Computed values

## Y₁₂Co₅Ga in No. 71
r2SCAN results
minimum Co–Co interatomic distance: 2.15 Å
minimum yttrium–cobalt bond distance d_min: 2.80 Å
minimum yttrium–gallium bond distance d_min: 3.32 Å

## Y8GaSe4S3 in R-3m
r2SCAN results
main component V_zz of the EFG tensor at Ga: -0.39 ×10²¹ V/m²
electric field gradient asymmetry η at the gallium nucleus: 0.00
size of the Ga NMR quadrupolar coupling C_Q: 1.63 MHz
highest-frequency Ga NQR line: 0.816 MHz
main component V_zz of the EFG tensor at S: -1.14 ×10²¹ V/m²
electric field gradient asymmetry η at the sulfur nucleus: 0.36

## SrTi₃Bi₄ in No. 69
r2SCAN+rVV10 results
minimum titanium–bismuth bond distance d_min: 2.88 Å
minimum strontium–bismuth bond distance d_min: 3.34 Å

## CsRb2Tl3Br6 in C2/m
r2SCAN+rVV10 results
minimum thallium–bromine bond distance d_min: 3.25 Å
minimum rubidium–bromine bond distance d_min: 3.40 Å
minimum cesium–bromine bond distance d_min: 3.51 Å